First-principles data

Task: estimate the r2SCAN+rVV10 result for a free-standing (112) film of 8 cation layers cut from tetragonal (P42/nmc) HfO2 (indexed on a 3.6 × 3.6 × 5.2 Å cell, with 1 H2O taken up on each face per 36 Å² cell) (remark: not checked against measurements; it may have no barrier to the lower form; sensitive to the arrangement of H; only metastable).
Answer: magnitude of the vacuum potential step across the slab 0.19 eV and IP − IP_bare (each from the bulk valence band edge and averaged over both faces) 1.67 eV

Q: What does r2SCAN on r2SCAN+rVV10 geometries give for a vacuum-separated ZrO2 (001) slab containing 6 cation layers and constructed from the monoclinic structure (space group P21/c) (1 HF(ads) per side per cell, cell area 27 Å²) (remark: not checked against measurements; sensitive to the arrangement of H)?
A: The magnitude of the vacuum potential step across the slab is 0.00 eV.